r2SCAN run on 1T-NbS₂ finished: shear modulus = 24 GPa, Young's modulus of elasticity = 59 GPa
r2SCAN run on CuBe₂GaS₄ in I-42m, #121 finished: lowest E_f (antisite pair) = 0.23 eV
r2SCAN run on (-111)-oriented Ag₈BiGa₇O₁₆ surface in P1, #1 (remark: may be polar) finished: surface formation energy = 0.76 J m⁻²
r²SCANh run on Bi17In6AlO36 in P1 finished: cell volume per atom = 16.2 Å3/atom
r2SCAN run on (001)-oriented TaVW surface in P4/nmm, #129 finished: surface formation energy = 2.81 J m⁻²
HSE06 run on Ag₃PSe₄ in Pmn2₁, #31 finished: calculated band gap = 1.41 eV
r²SCAN+rVV10 run on HgBiP in P3m1, #156 finished: bulk modulus K = 32 GPa
r2SCAN run on MgHf₄N₅ in I4/m, #87 finished: lowest E_f (antisite pair) = 0.29 eV
RPBE run on Y2Ge in Pnma, (100) surface finished: energy of nitrogen adsorption with the revised Perdew–Burke–Ernzerhof (RPBE) functional = -2.87 eV
r²SCAN, against HSE06's band edges run on Zr₃O₃N₂ in Cmcm, #63, V_{N} finished: trap depth of the deepest defect level, relative to the nearest band edge = 1.90 eV
HSE06 run on Cd₂UO₅ in C2/c, #15 finished: calculated minimum vertical gap between the valence and conduction bands = 3.91 eV
the study of doping limits (r²SCAN, against HSE06's band edges) run on skutterudite Co₂Ge₃S₃ finished: n-type doping limit below the CBM = 0.186 eV, p-type dopability limit above the valence band edge = -0.96 eV
r2SCAN run on Mn3Fe2Si3 in P63/mcm finished: mean E_vac for a set of vacancies = 1.37 eV
HSE06 with spin-orbit coupling run on Cu₂In₂TeS₃ in C2, #5 finished: calculated band gap = 0.99 eV
HSE06 run on Mg₇GaV₈O₁₆ in P-1, #2 finished: cell volume per atom = 9.8 Å3/atom
r2SCAN run on (100)-oriented B20 PdGa surface finished: ΔE_C* (r2SCAN) = 4.12 eV, CH₃ adsorption energy using the regularized-restored SCAN (r²SCAN) functional = 0.81 eV, r²SCAN adsorption energy difference ΔE_C − ΔE_CH₃ = 3.31 eV
r²SCAN+rVV10 run on La10Sb3Te3 in P-62m finished: shear modulus = 31 GPa, Young's modulus of elasticity = 79 GPa
r2SCAN run on HfMoC₂ in R3m, #160, Sᵢ finished: ΔM_tot of the cell on adding one S atom = 0.00 μ_B
r2SCAN run on PtSc7Mo12O48 in P1 (remark: the magnetic order is undecided) finished: net spin moment = 0.01 μB per atom
PBEsol run on (11-20)-oriented ScHf surface in P-6m2, #187 finished: vacuum work function = 3.19 eV
r2SCAN run on KAg₂SbS₄ in I-42m, #121 finished: ρ_calc = 4.13 g cm⁻³, energy above the convex hull of competing phases = -1 meV per atom, atomization energy per atom = 3.11 eV per atom
r²SCAN+rVV10 run on LaGaBiSb in C222₁, #20 finished: cell volume per atom = 28.6 Å3/atom
r²SCAN+rVV10 run on Bi4TeS5 in P21/m finished: bulk modulus K = 27 GPa
r2SCAN run on Nb₅Os in Cmmm, #65 finished: net spin moment = 0.00 μB per atom